Computed values

tetragonal SnPbCs<sub>2</sub>Br<sub>2</sub>Cl<sub>4</sub> (space group I4/mmm) / PET-MAD-S 1.6 (machine-learned potential) (remark: doubtful: the cell and its end members may not have kept one structure) / mixing energy relative to Cs<sub>2</sub>PbSnBr<sub>6</sub> and Cs<sub>2</sub>PbSnCl<sub>6</sub> in the Fm-3m structure: 2.378 meV/atom